Simulation summary

When an O vacancy with added NH near the interface of monoclinic HfO2(001) on amorphous SiO2 (6.2 Å into the amorphous SiO2 from interface 1) is calculated with TASK (remark: one site in one model; the same calculation in HSE06 missed its lab check), the transition level above valence band of monoclinic HfO2 (+1/0) is 0.13 eV.